Simulation summary

HfO₂ (#29), under +4.5% shear between [100] and [010] by PBEsol => ΔE vs. the undeformed cell 9.467 meV per atom, σ_shear 6.064 GPa